Simulation summary

Crystal  Symmetry  System  Functional  Remark  Result  measured
HgMgSi2As4  I-4  -  r²SCAN+D3(BJ)  -  volume 23.3 Å^3/atom  -
InTlNa2Br4  P2/m  -  r²SCAN+SOC  -  enthalpy of formation -1.38 eV atom⁻¹  -
SnPdSc  F-43m  -  MS2  -  calculated bandgap 0.00 eV  -
GaBr2I  P-1  at 2 GPa  HSE06+D3(BJ)  -  calculated minimum vertical band gap 3.653 eV  -
PtSeSO8  Cm  +1.6% biaxial strain in the (010) plane, other dimensions held  rVV10  without LO-TO splitting  top zone-centre optical mode 1247 cm-1  -
SnCu4  I4/m  -0.8% biaxial strain in the (001) plane  mBEEF  -  D(E) averaged from about 0.2 eV below to about 0.2 eV above EF 0.243 states/eV per atom; strain energy per atom 1.497 meV atom⁻¹; avg. in-plane stress (+ = tension) -0.816 GPa  -
B2 AlRu  -  -0.5% biaxial strain in the (110) plane  hybrid DFT (HSE06)  -  D(E) averaged from about 0.2 eV below to about 0.2 eV above EF 0.626 states/eV per atom; mean Fermi speed 6.751 10⁵ m/s  -
LiZrHf2N  P4/mmm  -  r²SCAN-L  -  D(E) averaged from about 0.2 eV below to about 0.2 eV above EF 0.540 states/eV per atom  -
YPO2S  P3m1  -  DFT (r2SCAN)  doubtful  effective mass of electrons 0.99 m₀  -
Sr4Ga2Al  R-3m  -  DFT (PBEsol)  -  volume 32.4 Å^3/atom  -
ZnSr3  P4/mmm  -  PET-OMAD-S (machine-learned potential)  -  volume 39.5 Å^3/atom  -
Ti2SiGe3  P3m1  on the lattice of Sn2SiGe3  DFT (r2SCAN)  -  minimum optical phonon frequency ω_min at the Γ point (imaginary modes negative) 31.54 cm-1  -
InMnAgS3  P1  +2% biaxial strain in the (001) plane  hybrid DFT (HSE06)  -  calculated bandgap 1.66 eV  -
Al4CN2O  I-42m  at 6 GPa  PET-OMAD-S (machine-learned potential)  -  volume 10.5 Å^3/atom  -
AgPd  P-6m2  -  DFT (r2SCAN)  -  phonon-limited in-plane resistivity ρab at room temperature 3.928 micro-ohm cm; e-ph resistivity at room temperature (I ∥ c) 2.873 micro-ohm cm; electron-phonon coupling constant λ 0.148; electron mean free path at room temperature 34.67 nm  -
Rh2CuGe  P4/mmm  -  PET-OMat-S (machine-learned potential)  -  enthalpy of formation -0.28 eV atom⁻¹  -
Rh2Zn4GeSi  P-6m2  -  MACE-MPA-0 (machine-learned potential)  -  elastic modulus C44 43.01 GPa; Poisson's ratio (Hill) 0.350; polycrystalline longitudinal sound velocity 4.927 km s⁻¹; speed of sound (shear waves, polycrystal) 2.368 km s⁻¹; Debye temperature (elastic) 319.8 K  -
Ta5C2Ge2Sn  R3m  -  r²SCAN+SOC  -  D(E) averaged from about 0.2 eV below to about 0.2 eV above EF 0.618 states/eV per atom  -
Sn2Mg2P3As  C2  +2.25% biaxial strain in the (001) plane  PET-MAD-S 1.6 (machine-learned potential)  without LO-TO splitting  top zone-centre optical mode 339 cm-1  -
AgGaSe2  R-3m  -  r²SCAN+D3(BJ)  -  enthalpy of formation -0.38 eV atom⁻¹  AgGaSe2 (I-42d): formation enthalpy = -239.4 kJ/mol (298 K, EMF)
GaIn2Sc3N6  P3m1  -  DFT (r2SCAN)  -  volume 14.3 Å^3/atom  -
SiSeS  I2_12_12_1  -  PET-OMAD-S (machine-learned potential)  -  speed of sound (shear waves, polycrystal) 2.364 km s⁻¹; Debye temperature (elastic) 271.0 K  -
Cr2TiSiC4  P3m1  -  MACE-MPA-0 (machine-learned potential)  without LO-TO splitting  top zone-centre optical mode 639 cm-1  -
In2CoSc3  P4/mmm  -  HISS  -  minimum optical phonon frequency ω_min at the Γ point (imaginary modes negative) 81.65 cm-1  -